Simulation summary

When a surface O atom (bonded to 3 Hf; 3.9 Å below the adsorbate-free surface's top heavy atom) beside intact adsorbed HfCp(NMe2)3 on OH-terminated amorphous HfO2 (6.7 OH nm⁻²) (0.84 nm⁻² coverage) is calculated with r²SCAN on r²SCAN+rVV10 geometries (remark: one small patch, and a learned potential made the glass; at best metastable, as a reacted form is lower; a bond of the surface opens), the ground-state Bader charge of O is -1.27 e and the atoms-in-molecules (AIM) charge on O with the core vacancy present and its charge counted is -0.78 e. When the reaction N-H* + MoO2Cl2 → N-MoO2Cl* + HCl at a full inhibitor layer of benzoic acid (bound by PhCOOH + NH2* → C7H5O2* + NH3; 4.3 per nm²), less one molecule per cell, on amorphous Si3N4 surface with 4.3 NH2 nm⁻² and 4.3 NH nm⁻² (A = 1.16 nm², P = 10 Pa) is calculated with transition-state theory on optB88-vdW//r²SCAN+rVV10 (remark: not checked against measurements; an unconfirmed saddle; its edge-sharing tetrahedra may be unusually reactive; one patch of a glass that a learned potential made; the slab has a lower form; with estimated vibrations), the Arrhenius activation energy for reaction from the adsorbed state (400 °C) is 1.09 eV, the lg(k/s⁻¹) for the reaction starting from the adsorbed state, 400 °C is 3.8, the log10 kr (reverse reaction, kr in s⁻¹) at 400 °C is 10.8 and the log10 of the fraction of impinging molecules that react at 400 °C is -8.0. We ran rev-vdW-DF2 on the reaction Mo(CH3C(CH2)(CH3)N)((CH3)3CN)* → Mo((CH3)3CN)* + CH3C(CH2)(CH3)N* on Mo/N-terminated β-Mo2N(001) (remark: this method missed its lab check; the program warned about an electronic state) and found that its Ea from the adsorbed reactant is 1.52 eV. We ran r²SCAN ΔSCF on r²SCAN+rVV10 geometries on an N atom (in C9H24N3Zr; bonded to 2 C and Zr; N-C 1.45 to 1.47 Å, N-Zr 2.12 Å) of reacted Zr(NEtMe)4 (split into C9H24N3Zr (on O and Si) and C3H8N (on Si)) on dried a-SiO2 with strained, exposed Si atoms and 1.4 free OH groups per nm² (0.69 nm⁻² coverage) (remark: its lab check passed, but had no case like this; one small patch, and a learned potential made the glass; the surface is metastable, as it has a lower form; other products may be lower) and found that its N 1s XPS binding energy referred to the vacuum level of the surface before adsorption and calibrated to a single measured peak is 402.34 eV.